DFT results

formula  space group  system  method  remark  result
a-GeS$_{2}$  -  one Ne atom, at the limiting aperture of a single model cell, centered 2.69 Å from the closest atom of the undeformed glass, with a nearest contact of 2.78 Å from diffusant Ne to network S  rev-vdW-DF2 on r2SCAN+rVV10 geometries  not checked against measurements; a learned potential made the glass; the top is approximate, as no saddle converged  permeation barrier (highest point on the lowest-barrier path through the glass, relative to the free gas) 0.23 eV; activation energy for diffusion, from the most stable site to the top of the easiest path through the glass 0.31 eV
Si$_{3}$N$_{4}$ on polar GaN surfaces  -  N atom (bonded to 2 Si at 1.67 to 1.74 Å and 1 Ga at 1.97 Å; 2.7 Å from the defect's centre; 1.2 Å into the amorphous Si3N4 from the interface at the Ga face (0001) of GaN) at an N vacancy (charge +1; 3.4 Å into the amorphous Si3N4 from the interface at the Ga face (0001) of GaN) in a stack  HSE06  one small model of the interface  ground-state intrinsic atomic orbital (IAO) charge on the nitrogen atom -1.05 e
trigonal Al3 Ni2  P$\bar{3}$m1  palladium diffusion by exchange with a vacancy, occupying the Ni lattice site, associated with a missing Ni atom  PBEsol on r2SCAN geometries  the same calculation in r2SCAN missed its lab check; the whole cell distorts, so it may depend on the cell's size  diffusion activation energy at constant vacancy concentration 2.47 eV
aqueous reaction HF + H16GeO2Si9 (SMILES [OH][Ge]1([OH])[SiH]2[SiH2][SiH]3[SiH2][SiH]([SiH2]2)[SiH2][SiH]1[SiH2]3) → H17FGeO2Si9 (SMILES [OH][Ge]([OH])([F])[SiH]1[SiH2][SiH]2[SiH2][SiH2][SiH2][SiH]([SiH2]2)[SiH2]1)  -  un-ionized molecules at 1 M in pure water, without explicit solvation  r2SCAN-D4/SMD//B3LYP-D4  checked against only a few measurements; the continuum hydrates HF too weakly  reaction Gibbs energy Δ$_{r}$G at 25 °C -30.5 kJ/mol
chlorine loss from adsorbed SiClCH3 (SiClCH3* → SiCH3* + Cl*) on the Ni/Si-terminated NiSi(010) slab with bulk axes b < a < c  -  -  r2SCAN+rVV10//rev-vdW-DF2  the same calculation in rev-vdW-DF2 missed its lab check; the surface itself rearranges; the barrier may be too low, as DFT didn't follow the whole path  activation energy (E$_{a}$) relative to the adsorbed reactant state 0.53 eV
α-cristobalite SiO$_{2}$(101) with a single-silanol density of 4.9 nm⁻²  -  band of the O-H stretch of weakly hydrogen-bonded OH bonded to Si (2 modes per cell) at the reacting site after the step Al-O-H* + HfCl4 → Al-O-HfCl3* + HCl (earlier: AlMe3 monomer binds at O-H and loses Me as CH4, then H2O replaces the grafted group's Me with OH, releasing CH4 (twice)), 1.6 nm² per periodic cell  r2SCAN+rVV10  such values missed their lab check in r2SCAN+rVV10; the product may have lower forms  intensity-weighted average harmonic wavenumber 3765 cm⁻¹; harmonic frequency with H replaced by D 2742 cm⁻¹
atomic N on the Mo/Si-terminated tetragonal MoSi2(110) surface  -  most favorable site of the most weakly adsorbed atom at a surface coverage of 9.3 N atoms per nm² (5 per supercell), the rest left on the surface  rev-vdW-DF2  the layer reconstructs the surface, and other reconstructions may be lower; metastable, as a structure with another adatom moved lies lower  maximum displacement of a substrate atom due to all N atoms in the supercell 1.26 Å; energy needed to deform the host lattice to accommodate all N atoms in the cell 2.46 eV
encounter complex for gas-phase conversion of MoH$_{2}$(O)Cl$_{2}$ and AlH$_{3}$ into MoH$_{3}$(O)Cl and AlH$_{2}$Cl by ligand exchange  -  total electron spin 0  PBE0-D3(BJ)//ωB97X-D3(BJ)  not checked against measurements  enthalpy change from the free reactants at 298 K -115.2 kJ/mol